When Ti5Si2C3 (R-3m) is calculated with r2SCAN, the shear modulus is 142 GPa and the Young modulus is 340 GPa.
We ran r2SCAN on the (11-20) surface of ZnInAsTe (R3m) and found that its ionization potential (IP) is 5.26 eV.
When Cu2HgSnTeSe3 (Cm, #8) is calculated with HSE06 with spin-orbit coupling where it matters, averaged at 300 K, over all directions, the average hole effective mass (HSE06) is 0.53 m_e.
When a lithium interstitial defect (Li(i)) in Al2BiP (I-42d, #122) is calculated with the study of a defect (r2SCAN+rVV10, against HSE06's band edges), the mid-gap defect formation energy in the most favourable chemical-potential limit is 0.44 eV and the energy to form the interstitial from its elemental reservoir at a mid-gap Fermi level is -0.40 eV.
When the (110) face of AgUF6 (P42/mcm, #132) is calculated with the study of adsorption in HSE06 (starting from r2SCAN+rVV10's structures), the HSE06 adsorption energy of CO is -0.42 eV.
We ran r2SCAN on ScHf5N3 (C2/m, #12) and found that its shear modulus is 95 GPa and its Young modulus is 244 GPa.
We ran r2SCAN+rVV10 on CuPt-ordered In0.5Ga0.5P (R3m, #160) and found that its lowest E_f (antisite pair) is -0.30 eV.
We ran r2SCAN+rVV10 on the (011) face of Co3Ga2Ge2 (Immm, #71) and found that its surface energy γ is 1.57 J/m^2.
We ran r2SCAN+rVV10 on Li2Ho2Zn15 (R-3m, #166) and found that its compression modulus is 90 GPa.
When In3SbO7 (Cmcm, #63) is calculated with HSE06, the formation enthalpy is -1.52 eV atom⁻¹.
We ran r2SCAN on the (211) surface of Y3InN (Pm-3m) and found that its surface energy γ is 1.44 J/m^2.
When the (111) face of LuCu6O8 (Fm-3m, #225) is calculated with r2SCAN+U+rVV10 (remark: may be polar), the surface energy γ is 1.04 J/m^2.
When MgHfO3 (R-3) is calculated with DD-r2SCANH with spin-orbit coupling, the theoretical band gap is 8.06 eV.
When the (10-10) face of Sc4AsTe3 (P63/mmc, #194) is calculated with r2SCAN, the adsorption energy of the undissociated H2 molecule with the r²SCAN meta-GGA is -0.21 eV.
We ran r2SCAN+rVV10 on Ca9Sn3O2 (P-3m1, #164) and found that its calculated density is 3.61 g cm⁻³, its decomposition energy ΔEd (compound minus competing phases) is 18 meV per atom and its E_coh per atom is 4.04 eV atom⁻¹.
We ran r2SCAN0 on Bi8CuAl7(BO3)16 (P1, #1) (remark: the magnetic order is undecided) and found that its maximum atomic magnetic moment μ_max is 1.11 μB and its saturation magnetisation μ_0M_s is 0.02 T.
When half-Heusler ZrNiBi is calculated with r2SCAN+rVV10, the volume per atom is 20.0 Å³ per atom.
We ran r2SCAN on UGaGe2 (P4/mmm, #123) and found that its maximum atomic magnetic moment μ_max is 1.88 μB, its saturation magnetisation μ_0M_s is 0.00 T, its absolute spin polarisation at the Fermi level is 0.00 % and its energy of the lowest non-ferromagnetic order relative to the ferromagnetic state is -75 meV per magnetic atom.
We ran r2SCAN on Mn4Fe3Al (Cm, #8) and found that its compression modulus is 113 GPa.
We ran r2SCAN on GaAl(PO4)2 (C2, #5) and found that its formation enthalpy is -2.58 eV atom⁻¹.
We ran HSE06 on AlNbO3 (R-3) and found that its theoretical band gap is 0.76 eV.
We ran r2SCAN on Sc2ZnGa5 (Pbam, #55) and found that its volume per atom is 16.6 Å³ per atom.
We ran r2SCAN on Hf4Zr3N8 (C2/m) and found that its formation enthalpy is -1.89 eV atom⁻¹.
We ran r2SCAN on the (100) face of PbMg7Cd24Te32 (Fmm2, #42) and found that its surface energy γ is 0.27 J/m^2.